Relaxed structures from a DFT study of the gas-phase silylation BBr3 + Si2Cl6 → BBr2SiCl3 + SiBrCl3

They can include metastable forms and fragments. Learned potentials proposed many of the starting structures.

A free molecule (1 B, 2 Br, 3 Cl and 1 Si atoms, singlet), relaxed in ωB97X-D3(BJ):
7
pbc="F F F"
Cl 1.084 -2.04 -0.72
Si 0.765 -0.245 0.179
Cl 0.903 -0.48 2.194
Cl 2.206 1.05 -0.427
B -1.076 0.394 -0.277
Br -2.524 -0.723 0.191
Br -1.358 2.044 -1.141
